Calculated properties

* AlN (aluminum nitride) (P6_3mc, hexagonal), ordered alloy formed by replacing 1 out of every 8 N atoms with O, wurtzite structure, neutral Al8N7O cell of symmetry Cm, in shear on (10-10) along [-12-10], other stresses relaxed: DFT (r2SCAN) (remark: the cell distorts with no load, and only one orientation of that was followed) volume strain εV under 21% applied shear strain -0.9 %, volume strain εV under 22.6% applied shear strain -1.3 %, volume strain εV under 24.5% applied shear strain -1.8 %
* TiO2 (P42/mnm), rutile-type structure, in tension along [110], other stresses relaxed: DFT (r2SCAN) (remark: past the first instability in r2SCAN) relative change in volume ΔV/V0 under 1% tensile strain 0.8 %, relative change in volume ΔV/V0 under 2.5% tensile strain 1.9 %, relative change in volume ΔV/V0 under 5% tensile strain 4.0 %, relative change in volume ΔV/V0 under 7.5% tensile strain 6.2 %, relative change in volume ΔV/V0 under 10% tensile strain 8.6 %, relative change in volume ΔV/V0 under 12.5% tensile strain 11.0 %
* GaAs (gallium arsenide) (F-43m, cubic), ordered alloy formed by replacing 1 out of every 8 As atoms with P, neutral Ga8As7P cell of symmetry F-43m, in shear on (111) along [11-2], other stresses relaxed: DFT (r2SCAN) volume strain εV under 42% applied shear strain -4.6 %, volume strain εV under 45.5% applied shear strain -5.5 %, volume strain εV under 49% applied shear strain -6.5 %
* tetragonal In (indium) (I4/mmm, tetragonal), body-centred tetragonal structure, in shear on (011) along [11-1], other stresses relaxed: DFT (r2SCAN) (remark: in r2SCAN the structure is unstable, or nearly so, even before it's strained) volume strain εV under 4.8% applied shear strain 0.0 %
* RuO2 (P42/mnm), rutile-type structure, in shear on (110) along [001], other stresses relaxed: DFT (r2SCAN) (remark: run without spin, though a magnetic state lies lower at the highest stress; past the first instability in r2SCAN) volume strain εV under 28% applied shear strain 1.2 %, volume strain εV under 28.9% applied shear strain 1.5 %
* hexagonal Pd2Si (palladium silicide) (P-62m, hexagonal), Fe2P-type structure, in tension along [10-10], other stresses relaxed: DFT (r2SCAN) (remark: past the first instability in r2SCAN) relative change in volume ΔV/V0 under 50% tensile strain 16.6 %, relative change in volume ΔV/V0 under 52.5% tensile strain 18.8 %, relative change in volume ΔV/V0 under 55% tensile strain 21.0 %
* Cu (copper) (Fm-3m, cubic), ordered alloy formed by replacing 1 out of every 16 Cu atoms with P, neutral Cu15P cell of symmetry Im-3m, in tension along [110], other stresses relaxed: DFT (r2SCAN) relative change in volume ΔV/V0 under 10% tensile strain 1.4 %
* hexagonal ZnO (zinc oxide) (P6_3mc, hexagonal), wurtzite structure, in hydrostatic tension: DFT (r2SCAN) change in volume at 0.8% average linear strain 2.4 %, change in volume at 2% average linear strain 6.1 %, change in volume at 4% average linear strain 12.5 %, change in volume at 6% average linear strain 19.1 %, change in volume at 8% average linear strain 26.0 %, change in volume at 10% average linear strain 33.1 %
* orthorhombic PtSi (platinum silicide) (Pnma, orthorhombic), MnP-type structure, axes b < a < c, in shear on (010) along [100], other stresses relaxed: DFT (r2SCAN) (remark: in r2SCAN the structure is unstable, or nearly so, even before it's strained; the structure may change to another form before the highest stress) volume strain εV under 30.6% applied shear strain 5.2 %, volume strain εV under 31.5% applied shear strain 5.6 %, volume strain εV under 35% applied shear strain 6.6 %, volume strain εV under 38.5% applied shear strain 7.2 %, volume strain εV under 42% applied shear strain 7.2 %
* TiN (titanium nitride) (Fm-3m, cubic), ordered alloy formed by replacing 1 out of every 8 N atoms with P, neutral Ti8N7P cell of symmetry Fm-3m, in tension along [100], other stresses relaxed: DFT (r2SCAN) relative change in volume ΔV/V0 under 15% tensile strain 10.1 %, relative change in volume ΔV/V0 under 17.5% tensile strain 11.8 %, relative change in volume ΔV/V0 under 20% tensile strain 13.6 %
* CdTe (F-43m), in shear on (111) along [-1-12], other stresses relaxed: DFT (r2SCAN) volume strain εV under 1.4% applied shear strain 0.0 %, volume strain εV under 3.5% applied shear strain 0.0 %, volume strain εV under 7% applied shear strain -0.2 %, volume strain εV under 10.5% applied shear strain -0.3 %, volume strain εV under 14% applied shear strain -0.6 %, volume strain εV under 17.5% applied shear strain -0.9 %
* orthorhombic IrSi (iridium monosilicide) (Pnma, orthorhombic), MnP-type structure, axes b < a < c, in shear on (101) along [010], other stresses relaxed: DFT (r2SCAN) (remark: past the first instability in r2SCAN) volume strain εV under 17.5% applied shear strain 2.5 %, volume strain εV under 21% applied shear strain 3.7 %
* orthorhombic Ag-Sn compound Ag3Sn (Pmmn, orthorhombic), D0a structure, axes b < c < a, in shear on (010) along [100], other stresses relaxed: DFT (r2SCAN) volume strain εV under 1.4% applied shear strain 0.0 %, volume strain εV under 3.5% applied shear strain 0.1 %, volume strain εV under 7% applied shear strain 0.2 %, volume strain εV under 8.8% applied shear strain 0.4 %, volume strain εV under 9.6% applied shear strain 0.4 %, volume strain εV under 10.5% applied shear strain 0.5 %
* tetragonal VAl3 (vanadium trialuminide) (I4/mmm, tetragonal), D022 structure, in tension along [001], other stresses relaxed: DFT (r2SCAN) (remark: run without spin, though a magnetic state lies lower at the highest stress) relative change in volume ΔV/V0 under 15% tensile strain 12.4 %
* cubic Nb (niobium) (Im-3m, cubic), in tension along [100], other stresses relaxed: DFT (r2SCAN) (remark: past the first instability in r2SCAN) relative change in volume ΔV/V0 under 5% tensile strain 1.7 %
* PtAl2 (Fm-3m), fluorite-type structure, in compression along [111], other stresses relaxed: DFT (r2SCAN) (remark: past the first instability in r2SCAN) (V − V0)/V0 at 20% strain in compression -8.5 %, (V − V0)/V0 at 22% strain in compression -9.7 %, (V − V0)/V0 at 24% strain in compression -10.5 %
* hexagonal titanium aluminum carbide Ti2AlC (P6_3/mmc, hexagonal), MAX-phase structure, in shear on (10-10) along [-12-10], other stresses relaxed: DFT (r2SCAN) volume strain εV under 21% applied shear strain 0.7 %, volume strain εV under 22.8% applied shear strain 0.4 %, volume strain εV under 24.5% applied shear strain 0.0 %
* cubic SiC (silicon carbide) (F-43m, cubic), under a constant hydrostatic pressure of 4 GPa, in tension along [100], other stresses relaxed, stress and strain counted from the hydrostatic state: DFT (r2SCAN) relative change in volume ΔV/V0 under 1% tensile strain 0.5 %, relative change in volume ΔV/V0 under 2.5% tensile strain 1.3 %, relative change in volume ΔV/V0 under 5% tensile strain 2.7 %, relative change in volume ΔV/V0 under 7.5% tensile strain 4.2 %, relative change in volume ΔV/V0 under 10% tensile strain 5.9 %, relative change in volume ΔV/V0 under 12.5% tensile strain 7.7 %
* AlP (F-43m), in tension along [100], other stresses relaxed: DFT (r2SCAN) (remark: past the first instability in r2SCAN) relative change in volume ΔV/V0 under 32.5% tensile strain 19.4 %, relative change in volume ΔV/V0 under 35% tensile strain 21.2 %, relative change in volume ΔV/V0 under 37.5% tensile strain 21.5 %, relative change in volume ΔV/V0 under 40% tensile strain 21.2 %
* tetragonal SnO2 (tin dioxide) (P4_2/mnm, tetragonal), rutile-type structure, in tension along [100], other stresses relaxed: DFT (r2SCAN) (remark: past the first instability in r2SCAN) relative change in volume ΔV/V0 under 25% tensile strain 7.3 %, relative change in volume ΔV/V0 under 27.5% tensile strain 8.4 %, relative change in volume ΔV/V0 under 30% tensile strain 9.6 %, relative change in volume ΔV/V0 under 32.5% tensile strain 10.9 %, relative change in volume ΔV/V0 under 35% tensile strain 12.3 %
* W (tungsten) (Im-3m, cubic), ordered alloy formed by replacing 1 out of every 16 W atoms with As, neutral W15As cell of symmetry Pm-3m, in tension along [100], other stresses relaxed: DFT (r2SCAN) relative change in volume ΔV/V0 under 1% tensile strain 0.4 %, relative change in volume ΔV/V0 under 2.5% tensile strain 0.9 %, relative change in volume ΔV/V0 under 5% tensile strain 1.8 %, relative change in volume ΔV/V0 under 7.5% tensile strain 2.6 %, relative change in volume ΔV/V0 under 10% tensile strain 3.3 %, relative change in volume ΔV/V0 under 12.5% tensile strain 3.9 %
* cubic AlAs (aluminum arsenide) (F-43m, cubic), in tension along [221], other stresses relaxed: DFT (r2SCAN) relative change in volume ΔV/V0 under 15% tensile strain 8.2 %, relative change in volume ΔV/V0 under 17.5% tensile strain 9.4 %, relative change in volume ΔV/V0 under 20% tensile strain 10.9 %, relative change in volume ΔV/V0 under 22.5% tensile strain 12.6 %
* Co (P63/mmc), under a constant hydrostatic pressure of 8 GPa, in tension along [0001], other stresses relaxed, stress and strain counted from the hydrostatic state: DFT (PBEsol) relative change in volume ΔV/V0 under 1% tensile strain 0.6 %, relative change in volume ΔV/V0 under 2.5% tensile strain 1.4 %, relative change in volume ΔV/V0 under 5% tensile strain 3.0 %, relative change in volume ΔV/V0 under 7.5% tensile strain 4.6 %, relative change in volume ΔV/V0 under 10% tensile strain 6.2 %
* Mo (molybdenum) (Im-3m, cubic), ordered alloy formed by replacing 1 out of every 16 Mo atoms with Ga, neutral Mo15Ga cell of symmetry Pm-3m, in tension along [100], other stresses relaxed: DFT (r2SCAN) relative change in volume ΔV/V0 under 15% tensile strain 4.8 %, relative change in volume ΔV/V0 under 17.5% tensile strain 4.5 %
* tetragonal Mo5Si3 (pentamolybdenum trisilicide) (I4/mcm, tetragonal), W5Si3-type structure, in shear on (010) along [001], other stresses relaxed: DFT (r2SCAN) volume strain εV under 21% applied shear strain 1.7 %, volume strain εV under 24.5% applied shear strain 2.2 %, volume strain εV under 28% applied shear strain 2.7 %, volume strain εV under 31.5% applied shear strain 3.0 %
* tetragonal SnO (tin monoxide) (P4/nmm, tetragonal), litharge structure, in tension along [001], other stresses relaxed: r²SCAN+rVV10 relative change in volume ΔV/V0 under 1% tensile strain 0.9 %, relative change in volume ΔV/V0 under 2.5% tensile strain 2.2 %, relative change in volume ΔV/V0 under 5% tensile strain 4.4 %, relative change in volume ΔV/V0 under 5.6% tensile strain 4.9 %, relative change in volume ΔV/V0 under 6.2% tensile strain 5.5 %, relative change in volume ΔV/V0 under 7.5% tensile strain 6.6 %
* hexagonal BN (boron nitride) (P6_3mc, hexagonal), wurtzite structure, in tension along [10-10], other stresses relaxed: DFT (r2SCAN) relative change in volume ΔV/V0 under 1% tensile strain 0.8 %, relative change in volume ΔV/V0 under 2.5% tensile strain 2.1 %, relative change in volume ΔV/V0 under 5% tensile strain 4.2 %, relative change in volume ΔV/V0 under 7.5% tensile strain 6.4 %, relative change in volume ΔV/V0 under 8.8% tensile strain 7.4 %, relative change in volume ΔV/V0 under 10% tensile strain 8.5 %
* RuSi (Pm-3m), in shear on (112) along [11-1], other stresses relaxed: DFT (r2SCAN) (remark: past the first instability in r2SCAN) volume strain εV under 14% applied shear strain 1.8 %, volume strain εV under 17.5% applied shear strain 2.7 %, volume strain εV under 21% applied shear strain 3.8 %, volume strain εV under 24.5% applied shear strain 4.9 %, volume strain εV under 28% applied shear strain 6.2 %, volume strain εV under 31.5% applied shear strain 7.4 %
* CoAl (Pm-3m), in biaxial tension in (111), equal strains in the plane, free along its normal: DFT (r2SCAN) (remark: run without spin, though a magnetic state lies lower at the highest stress) change in volume when biaxially strained by 0.8% 1.3 %, change in volume when biaxially strained by 2% 3.2 %, change in volume when biaxially strained by 4% 6.6 %, change in volume when biaxially strained by 6% 10.2 %, change in volume when biaxially strained by 8% 13.9 %, change in volume when biaxially strained by 10% 17.7 %